DFT results

Within DFT-HSE06, the neutral Zn$_{Ni}$ defect (site 1 of 2) in Ni$_6$ZnSn (#187) (24-atom simulation cell) (remark: doubtful) is found to have a spin polarisation near the Fermi level of -9.63 % and a net spin moment of the cell of 7.953 μB.
Cl substituting for S (next to 2 Cu and 2 Fe) in CuFe2S3 (Pnma) (1 in 12) was studied in MS1, where its spin polarisation near the Fermi level equals 8.72 %, its net spin moment of the cell equals 3.43 μB and its largest spin moment on one atom equals 1.700 μB.
Within DFT-PBEsol, Ni substituting for Co in Ti2Rh2CoCuAl2 (P-4m2) (1 in 4) (remark: doubtful: the cells may be in different spin or electronic states, so their differences needn't come from the stated change) is found to have a spin polarisation near the Fermi level of 6.65 % and a net spin moment of the cell of 2.727 μB.
The (110) surface of MnRh2Al (Fm-3m) (6.3 Å film) was studied in DFT-r2SCAN (remark: doubtful), where its spin polarisation near the Fermi level equals 47.29 %.
Within DFT-PBEsol, the (1 1 0) surface of FeCr$_2$Se$_4$ (#12) (film 17.0 angstroms in thickness) is found to have a spin polarisation near the Fermi level of 23.77 % and a largest spin moment on one atom of 2.779 μB.
Within DFT-PBEsol, the (0001) surface of Co (R-3m) (14.7 Å film) (remark: doubtful) is found to have a spin polarisation near the Fermi level of -69.96 %.
Within DFT (LDA), the As$_{Se}$ defect (next to 1 Hf and 2 Ti) in a sheet of Hf$_2$Ti$_2$VSe$_{10}$ (x_As = 5%) (remark: doubtful: the cells may differ in a second way, such as a distortion that only some of them made, so their differences needn't come from the stated change) is found to have a spin polarisation near the Fermi level of 5.36 %, a net spin moment of the cell of 0.425 μB and a largest spin moment on one atom of 0.360 μB.
Within DFT-r2SCAN, a neutral Ir-on-Cr antisite in CrFeIr2 (Pmm2) (32-atom cell) (remark: doubtful) is found to have a spin polarisation near the Fermi level of -2.79 %, a net spin moment of the cell of 10.05 μB and a largest spin moment on one atom of 2.764 μB.